{"formula": "triclinic Al1 F1 O4 Se1", "sg": "P-1, No. 2", "case": "neutral Al_Se, 28-atom cell", "xc": "hybrid DFT (HSE06)", "calculated max. energy gap near EF [eV]": 2.326, "calculated occupied-unoccupied gap [eV]": 1.449, "total spin moment ms of the cell [μB]": 3, "largest atomic spin magnetic moment [μB]": 0.696}
{"formula": "Sr9Sn3O2", "sg": "P-3m1", "case": "Sb substituting for Sn (site 2 of 2), 1 in 6", "xc": "hybrid DFT (HSE06)", "remark": "doubtful: it includes the strain energy of another functional's geometry", "substitution energy E_sub [eV]": -0.31}
{"formula": "tetragonal Ag1 S2 Y1", "sg": "P-421m, No. 113", "xc": "SevenNet-0 (machine-learned potential)", "average volume per atom [Å³ per atom]": 22.3}
{"formula": "cubic Au1 Sb1 Sn1", "sg": "P213, No. 198", "case": "Se_Sb, 1 in 8", "xc": "DFT (PBEsol)", "substitution energy E_sub [eV]": -0.25}
{"formula": "orthorhombic Au1 Ca1 Si3 Sr1", "sg": "Fmmm, No. 69", "case": "Sb_Si (site 1 of 2), 1 in 12", "xc": "hybrid DFT (HSE06)", "substitution energy E_sub [eV]": 0.40}
{"formula": "tetragonal Cu1 Ni2 Ru1", "sg": "P4/mmm, No. 123", "xc": "BEEF-vdW", "calculated energy gap [eV]": 0.00}
{"formula": "kesterite-type Ag2ZnGeSe4", "case": "Cl_Se, 1 in 16", "xc": "DFT (PBEsol)", "substitution energy E_sub [eV]": 0.08}
{"formula": "tetragonal Bi1 La4 Te7", "sg": "P-4m2, No. 115", "case": "neutral V_Te (site 4 of 5), 24-atom cell, from the pure elements", "xc": "MACE-MPA-0 (machine-learned potential)", "defect formation energy [eV]": 3.10}
{"formula": "WMoS4", "sg": "Cmm2", "case": "sheet, 4 layers", "xc": "optB88-vdW", "IP [eV]": 5.45}
{"formula": "rhombohedral Al1 Mn3 Sc2", "sg": "R-3m, No. 166", "case": "neutral V_Al, 24-atom cell", "xc": "r²SCAN+rVV10", "DOS within ~0.4 eV of EF [states/eV per atom]": 0.881}
{"formula": "Ca2Al2O5", "sg": "Ima2", "case": "Nb substituting for Ca, 1 in 8", "xc": "DFT (r2SCAN)", "substitution energy E_sub [eV]": 5.16}
{"formula": "orthorhombic Br3 Cl1 Pd1 Tl2(010) slab", "sg": "Amm2, No. 38", "case": "20.2 Å film", "xc": "mBEEF", "remark": "doubtful: it includes the strain energy of another functional's geometry", "surface energy [J m⁻²]": 0.18}
{"formula": "tetragonal Nb1 Pd1 Ti1 Zn1", "sg": "P4mm, No. 99", "case": "neutral Pd_Nb, 32-atom cell", "xc": "hybrid DFT (HSE06)", "remark": "doubtful: the average over energy may be far from the value at the Fermi level itself, and can even change the other way", "DOS within ~0.4 eV of EF [states/eV per atom]": 0.497}
{"formula": "tetragonal Au1 Ca2 Mg1(110) slab", "sg": "P4/mmm, No. 123", "case": "7.6 Å film", "xc": "SG4", "calculated energy gap [eV]": 0.00}
{"formula": "orthorhombic Ni1 Ru4(001) slab", "sg": "Immm, No. 71", "case": "13.1 Å film", "xc": "hybrid DFT (HSE06)", "work function φ [eV]": 4.33}
{"formula": "rhombohedral Cs1 Li3 Nb3 S12 Ta1", "sg": "R-3, No. 148", "xc": "TM", "remark": "doubtful: it includes the strain energy of another functional's geometry", "formation energy [eV per atom]": -1.02}
{"formula": "hexagonal Sc3 Zr1(11-20) slab", "sg": "P-6m2, No. 187", "case": "9.8 Å film", "xc": "DFT (r2SCAN)", "surface energy [J m⁻²]": 1.38}
{"formula": "monoclinic Bi3 Sb1 Te6(010) slab", "sg": "P21/m, No. 11", "case": "6.5 Å film", "xc": "DFT (LDA)", "work function φ [eV]": 4.52}
{"formula": "tetragonal P4 S1 Y5", "sg": "I4/m, No. 87", "xc": "DFT (r2SCAN)", "DOS within ~0.2 eV of EF [states/eV per atom]": 0.174}
{"formula": "tetragonal Ca1 Ge1 Sr1(100) slab", "sg": "P4/nmm, No. 129", "case": "12.2 Å film", "xc": "HISS", "calculated smallest valence-to-conduction band gap at the same k-point [eV]": 0.597}
{"formula": "tetragonal Cr2 Sn1 Te4", "sg": "I41/amd, No. 141", "case": "neutral Te_Cr, 28-atom cell", "xc": "DFT (r2SCAN)", "total spin moment ms of the cell [μB]": 22, "largest atomic spin magnetic moment [μB]": 3.525}
{"formula": "MgNi6AsP3", "sg": "Amm2", "xc": "DFT (LDA)", "remark": "doubtful: it includes the strain energy of another functional's geometry", "formation energy [eV per atom]": -0.54}
{"formula": "cubic Cu1 Rh2 Zr1", "sg": "Fm-3m, No. 225", "xc": "SOGGA", "DOS within ~0.4 eV of EF [states/eV per atom]": 0.725}
{"formula": "hexagonal Ag2 Au3 In1", "sg": "P-6m2, No. 187", "xc": "PBEsol+D3(BJ)", "DOS within ~0.4 eV of EF [states/eV per atom]": 0.310}